Formula, Space group, System, Theory, Remark, Bond length H-O (at the defect) [Å], Distance H···O (to the nearest acceptor that the defect's H faces) [Å], Net spin moment [μB]
tetragonal strontium titanium trioxide, #140, "complex of a sodium substitutional on strontium and a hydrogen interstitial defect, charge state 0, C1 symmetry, close to Cs", r2SCAN, the perfect host has unstable modes in r2SCAN, 0.964, 2.238, 0